Calculated properties

formula & symmetry & case & method & remark & result \\
\hline
wurtzite ZnO & P63mc & Tc on Zn's site, charge +2, spin 1/2, about Cs symmetry, nucleus: O with 3 Zn at 2.02 Å and 1 Tc at 2.09 Å, 2.09 Å from the atom with the most spin & HSE06 & the ground state is unsure & C$_Q$(¹⁷O) -2.13 MHz; η$_Q$ 0.62; net unpaired spin inside the atomic Voronoi polyhedron 0.031 electrons; p-orbital spin population in the atom's PAW sphere 0.016 electrons \\
(Ga, P)-codoped t-Hf$_{0.5}$Zr$_{0.5}$O$_2$ (P42/nmc) with dopants on 9.38% and 9.38% of cation sites, respectively & - & fully relaxed, single Hf$_{13}$Zr$_{13}$Ga$_3$P$_3$O$_{64}$ SQS & r2SCAN+rVV10 & the tetragonal cell is distorted, and is tetragonal only on average & Q$_{Bader}$(Ga), mean 2.02 e; Q$_{Bader}$(Hf), mean 2.74 e; Q$_{Bader}$(Zr), mean 2.69 e; Q$_{Bader}$(P), mean 3.88 e; Q$_{Bader}$(O), mean -1.38 e \\
beta-Ga$_2$O$_3$ & - & (Mg$_{Ga}$ + Al$_{Ga}$) complex, 0 charge state, spin-1/2, at Ga sites with 6 and 6 O neighbors at average distances of 2.00 and 2.00 Å respectively, near-C1 symmetry & r2SCAN on HSE06 geometries & - & total spin population on the Al atoms -0.01 electrons; total spin population on the Ga atoms -0.01 electrons; total spin population on the Mg atoms 0.00 electrons; total spin population on the O atoms 1.03 electrons \\
interstitial N atom beneath the W(110) surface & - & least strongly bound atom of the N adlayer (10.5 nm⁻², 6 per cell), lowest-energy site at a depth of 2.15 to 4.3 Å, other adatoms remaining on the surface & rev-vdW-DF2 & this method missed its lab check on pure metals & ΔE relative to on-surface N 1.33 eV \\